{"compound": "RuWCN", "space_group": "P6_3mc", "method": "r2SCAN meta-GGA", "density of states within about 0.2 eV of the Fermi level [states/eV per atom]": 0.587}